Calculations on MeOH adsorbed on bare Si(100), with buckled dimers (p(2×2)) (0.85 intact molecules per nm²) with RPA+rSE@PBEsol//r2SCAN+rVV10 (remark: the same calculation in CCSD(T)-corrected RPA+rSE missed its lab check) yield an adsorption energy E_ads (negative = exothermic) of -1.14 eV.
Calculations on SiCH2CHCH2 adsorbed on Si-terminated CoSi2(111) with rev-vdW-DF2 (remark: this method missed its lab check) yield a ΔEf (vs. CH₄(g), SiH₄(g), H₂(g)) of 2.02 eV.
Calculations on a Zn atom (bonded to 4 O; 2.50 Å from the defect) at interstitial H (charge +1; as a hydroxyl; nearest metals Ga at 2.3 Å, Zn at 2.5 Å, Zn at 2.9 Å, In at 3.0 Å and In at 3.1 Å) in amorphous 2:2:1 indium-gallium-zinc oxide with r2SCAN (remark: not checked against measurements; a learned potential made the glass; without the cell's charged background, about 0.2 eV higher per unit of positive charge; with the core hole its sign may differ) yield a Zn 1s XPS binding energy shift (initial-state approximation) referenced to the mean of all Zn sites in the defect-free film of 0.14 eV and a Zn 1s binding energy shift in the initial-state approximation, relative to the same atom without the defect of 0.16 eV.
With r2SCAN + spin-orbit coupling, we obtain for Lu3Ir2Ge3 in Cmcm (r2SCAN structure, axes a < b < c) an a-axis ρ₀λ figure of merit in the constant-mean-free-path approximation of 17.2 ×10⁻¹⁶ Ω m², a b-axis ρ₀λ figure of merit in the constant-mean-free-path approximation of 36.1 ×10⁻¹⁶ Ω m², a product of bulk resistivity and electron mean free path for current along c, with constant mean free path of 34.7 ×10⁻¹⁶ Ω m² and a constant-mean-free-path ρλ (harmonic mean over the three principal axes) of 26.2 ×10⁻¹⁶ Ω m².